First-principles data

Q: What does r2SCAN+rVV10 give for orthorhombic potassium sodium mercury sulfide KNaHgS₂ (space group Cmme)?
A: The m_e* (DOS) is 0.45 m₀, the conduction-band effective DOS at 300 K is 7.7e+18 cm^-3, the spacing of the two lowest CBs is 0.46 eV, the effective hole mass is 1.8 m₀, the m*_DOS,h is 4.7 m₀ and the effective density of states in the valence band at 300 K is 2.6e+20 cm^-3.